First-principles data

Formula & System & Theory & Remark & Result \\
\hline
O vacancy in amorphous Ga–Zn–O with a cation ratio Ga:Zn of 2:1 & 168-atom cell, configuration 8 & r2SCAN & a learned potential made the glass; not checked against measurements; corrected for the glass's own relaxation & E$_m$ (long-range, from the deepest site), q = +2 1.51 eV \\
hydrogen interstitial (H_i) in amorphous In-Zn oxide with In:Zn = 2:1 & sample average & HISS & a learned potential made the glass; the activation energy is too high, to judge by measurements & E$_m$ (long-range, from the deepest site), q = +1 1.47 eV \\
interstitial H in amorphous InGaZnO4 & mean over samples & DD-PBE0 & a learned potential made the glass; the activation energy is too high, to judge by measurements & E$_m$ (long-range, from the deepest site), q = +1 1.41 eV \\
interstitial H in amorphous In-Ga-Zn oxide (In:Ga:Zn = 2:1:3) & 162-atom sample no. 1 & r2SCAN & a learned potential made the glass; the activation energy is too high, to judge by measurements & E$_m$ (long-range, from the deepest site), q = +1 1.50 eV \\
interstitial hydrogen in amorphous indium gallium zinc oxide (In:Ga:Zn = 1:3:2) & 168-atom cell, configuration 6 & HSE06 (relaxed in HSE06) & a learned potential made the glass; the activation energy is too high, to judge by measurements & E$_m$ (long-range, from the deepest site), q = +1 1.19 eV \\
hydrogen interstitial (H_i) in amorphous In-Ga oxide with In:Ga = 3:1 & 180-atom cell, configuration 3 & HSE06 (relaxed in HSE06) & a learned potential made the glass; the activation energy is too high, to judge by measurements & E$_m$ (long-range, from the deepest site), q = +1 1.27 eV \\
interstitial hydrogen in amorphous indium gallium zinc oxide (In:Ga:Zn = 1:3:6) & 154-atom cell, configuration 8 & HISS & a learned potential made the glass; the activation energy is too high, to judge by measurements & E$_m$ (long-range, from the deepest site), q = +1 1.38 eV \\
interstitial H in amorphous In-Ga oxide (In:Ga = 1:5) & 180-atom sample no. 7 & DD-PBE0 & a learned potential made the glass; the activation energy is too high, to judge by measurements & E$_m$ (long-range, from the deepest site), q = +1 1.44 eV \\